Calculated properties

We ran r²SCAN+D3(BJ) on 1T-titanium disulphide (applied [1-100]–[11-20] shear of +3.6%) and found that its density of states N(E) averaged over approximately EF ± 0.2 eV is 0.075 states/eV per atom, its E_strained − E_unstrained is 4.831 meV atom⁻¹ and its stress in shear is 2.231 GPa.

When RuCo2Ag (space group P3m1) is calculated with DFT-LDA, the density of states N(E) averaged over approximately EF ± 0.2 eV is 0.990 states/eV per atom, the average electron speed at the Fermi level is 3.061 10⁵ m/s, the spin polarisation in the vicinity of the Fermi level is -3.41 % and the maximum local spin moment is 1.639 Bohr magnetons.